DFT results

According to PBEsol on HSE06 geometries, a complex of a N-on-O substitution and an In vacancy in ZnGaInO$_{4}$ (P2/m, #10) (Ga and Zn ordered in rows, charge -1, spin 1/2, on the In site with 6 O at a mean 2.19 Å and the O site with 1 Ga and 3 In at a mean 2.15 Å, about C1 symmetry, nucleus: In with 6 O at 2.08 to 2.31 Å, 3.11 Å from the atom with the most spin) (remark: this charge is never the stable one) has an e²Qq/h of ¹¹⁵In of 170 MHz and a Voronoi spin population of the atom of 0.004 electrons.